DFT results

| Crystal | Space group | System | Functional | Remark | Result | expt. |
|---|---|---|---|---|---|---|
| Y3N2F2 | Cmcm | - | r²SCAN+D4, for the best-conducting or the mean polarisation | above a zero of ε1 at 1.29 eV that is too damped to count | lowest plasmon energy (best-conducting or mean polarization) 11.61 eV | - |
| CrTmS3 | P6_322 | transition: Néel | r²SCAN fit to orders | - | Néel temperature in the mean-field approximation from a fit to the energies of magnetic configurations 341 K; Curie-Weiss temperature from energy mapping -381 K; magnon bandwidth W from a fit to the energies of magnetic configurations 57 meV; magnon velocity from energy mapping 25.3 km s⁻¹ | - |
| NiSiB2O6 | R-3 | - | r²SCAN+U | the magnetic order is undecided | maximum on-site magnetic moment 1.74 μ_B; μ_0M_s 0.29 T; lowest energy among non-FM spin configurations, referenced to FM 0.0 meV per magnetic atom | - |
| Be3Co3SiB2 | P-62m | (30-32) surface, treated as non-magnetic | DFT-PBEsol | - | surface energy γ 1.82 J/m^2 | - |
| Pt6VSc | Fm-3m | - | DFT (r2SCAN) | - | V/N 15.2 A^3/atom | - |
| Ta3CaON5 | P3_1 | - | hybrid DFT (HSE06) | - | ε_s 47.8 | - |
| Hf6CsBI14 | Cmce | temperature: 300 | Boltzmann equation in PET-MAD, on a structure that the potential relaxed and DFT didn't | - | coherence fraction κ_C/κ_L at room temperature (MLIP, BTE) 12.62 %; Γ_4ph/Γ_total of heat-carrying modes (300 K, BTE, ML potential) 6.9 %; phonon MFP at 50% of cumulative κ_L at room temperature from the Boltzmann transport equation with an MLIP 24.9 nm; lattice contribution to the a-axis thermal conductivity at room temperature (MLFF + BTE) 0.59 W/m-K; κ_lat along the b axis at room temperature from the phonon Boltzmann equation with a machine-learned potential 0.32 W/m-K; c-axis κ_lat at room temperature from Boltzmann transport with a machine-learned force field 0.55 W/m-K | - |
| NbTi4CN4 | P6_3mc | - | DFT (r2SCAN) | - | V/N 9.8 A^3/atom | - |
| NiS2 | P-3m1 | - | r²SCAN+rVV10 | - | direction-averaged CLTE at room temperature (full QHA with r2SCAN) 10.2 10⁻⁶/K; degree of cancellation of the positive thermal expansivity contribution by negative-γ phonon modes at room temperature (r2SCAN with dispersion correction) 7 % | - |
| AuCu2Y3Te6 | P31m | temperature: 300 | DFT (r2SCAN) | - | max. principal κ_L (300 K, BTE, r2SCAN) 1.07 W/m-K; isotropic average of the lattice thermal conductivity tensor at room temperature without isotopic disorder (phonon Boltzmann equation, r2SCAN meta-GGA) 1.01 W/m-K; 4-phonon to total scattering rate ratio for heat-carrying modes (phonon BTE, r2SCAN, 300 K) 17.3 %; phonon mean free path at 50% cumulative lattice thermal conductivity at room temperature (BTE, r2SCAN) 60.1 nm; r2SCAN phonon thermal conductivity in the a direction at room temperature from Boltzmann transport theory 1.07 W/m-K; κ_lat,b (300 K, BTE, r2SCAN) 1.07 W/m-K | - |
| tungsten sulfoselenide (WSeS) | P-3m1 | (0001) surface | r²SCAN+rVV10 | - | valence band maximum below the vacuum level 5.27 eV | - |
| yttrium oxyfluoride (YOF) | Pbca | (211) surface | DFT (r2SCAN) | - | surface energy γ 0.89 J/m^2 | - |
| Al9GaNiMgTl2F36 | P-1 | - | DFT (r2SCAN) | the magnetic order is undecided | maximum on-site magnetic moment 1.73 μ_B; μ_0M_s 0.04 T; lowest energy among non-FM spin configurations, referenced to FM 0.0 meV per magnetic atom | - |
| Sn2Ag3Ge3P6 | I-43m | (111) surface | r²SCAN+rVV10 | may be polar | surface energy γ 1.02 J/m^2 | - |
| Cs3VTe4 | Pnma | temperature: 300, mass of: Cs, mass: 39.1 | Boltzmann equation in r²SCAN+rVV10, with Cs's mass set to 39.1 | - | orientation-averaged phonon thermal conductivity at room temperature from the Boltzmann transport equation using r²SCAN and a modified mass for one element 0.18 W/m-K; r2SCAN Boltzmann-transport lattice thermal conductivity κ_l along the best-conducting direction at room temperature after mass substitution on one element 0.19 W/m-K; κ_lat along the lowest-conductivity axis (T = 300 K, BTE, r²SCAN, mass of one atomic species changed) 0.17 W/m-K; ratio of κ_ph along the most conductive direction to that along the least conductive at room temperature with one element assigned a different mass (Boltzmann transport, r²SCAN meta-GGA) 1.15; isotopically pure average lattice thermal conductivity at room temperature (r2SCAN, BTE, one element's mass changed) 0.18 W/m-K; mean relative phonon linewidth at room temperature (BTE, r2SCAN, one element's mass changed) 7.20 % | - |
| SnAl2GaLiAs4 | R3m | temperature: 300 | Boltzmann equation in the hybrid HSE06 | - | average κ_L at room temperature (HSE06, BTE) 11.85 W/m-K; HSE06 lattice thermal conductivity along the least conductive direction at room temperature 2.79 W/m-K; HSE06 anisotropy ratio (max/min) of the lattice thermal conductivity at room temperature 5.9; HSE06 average phonon linewidth-to-frequency ratio at room temperature 1.1 %; relative coherence contribution to the lattice thermal conductivity at room temperature (BTE, HSE06) 1.54 % | - |
| HfLu4Ge2O12 | P-1 | - | DFT (r2SCAN) | - | r2SCAN phonon thermal conductivity in the a direction at room temperature from Boltzmann transport theory 2.87 W/m-K; κ_lat,b (300 K, BTE, r2SCAN) 3.43 W/m-K; r2SCAN BTE lattice thermal conductivity along c at room temperature 3.57 W/m-K; phonon mean free path at 50% cumulative lattice thermal conductivity at room temperature (BTE, r2SCAN) 28.8 nm; isotropic average of the lattice thermal conductivity tensor at room temperature without isotopic disorder (phonon Boltzmann equation, r2SCAN meta-GGA) 3.29 W/m-K; 4-phonon to total scattering rate ratio for heat-carrying modes (phonon BTE, r2SCAN, 300 K) 11.2 % | - |
| MoP2S2 | P3m1 | temperature: 300 | Boltzmann equation in r²SCAN+rVV10 | relaxed again to a c axis 7% longer than its try's | BTE-calculated mean phonon thermal conductivity κ_ph at room temperature using the r²SCAN functional 57.75 W/m-K; κ_lat along the lowest-conductivity axis (T = 300 K, r2SCAN+rVV10) 0.73 W/m-K; highest-to-lowest directional ratio of lattice thermal conductivity κ_l at room temperature obtained by solving the BTE with r2SCAN force constants 118.70; mode-averaged phonon linewidth normalized by frequency at room temperature in r2SCAN with van der Waals corrections 0.3 %; coherence fraction κ_C/(κ_P + κ_C) at room temperature from r2SCAN BTE calculations 0.09 % | - |
| Sn2HgSe3 | R3m | - | HSEsol | - | computed minimum direct band gap 0.52 eV; calculated density 6.79 g cm⁻³; formation energy ΔE_cp relative to the most competing phases 55 meV per atom | - |
| Sc2PbTe3Se | Pnma | - | DFT (r2SCAN) | - | net magnetization 0.00 μ_B/atom | - |
| monoclinic tridymite (silica) | Cc | - | r²SCAN, of the electrons alone, at long wavelengths | - | birefringence δ 0.004; index of refraction (n) 1.469 | SiO2 (amorphous): refractive index 1.46 (glass); SiO2 (quartz, P3121): size of the birefringence 0.009 (approximate value) |
| Y2Bi2Te | P4/nmm | - | DFT (r2SCAN) | - | shear modulus 29 GPa; elastic modulus 75 GPa | - |
| MgHgSn2As4 | I-4 | (100) surface | r²SCAN+rVV10 | perhaps lowered by a distortion | surface energy γ 0.68 J/m^2 | - |
| AgCuCdAlSe4 | I-4 | - | r²SCAN+rVV10 | - | calculated density 5.41 g cm⁻³; formation energy ΔE_cp relative to the most competing phases 47 meV per atom; cohesive energy 3.44 eV per atom; electronic density of states at the Fermi level N(E_F) 0.74 per eV per atom | - |